According to SevenNet-0 (machine-learned potential), Ge6Si5C (P3m1) (-2.4% equibiaxial strain in (11-20), other strain components zero) has a total energy per atom referenced to zero strain of 13.17 meV atom⁻¹ and a ⟨σ_∥⟩ (tension positive) of -4.569 GPa.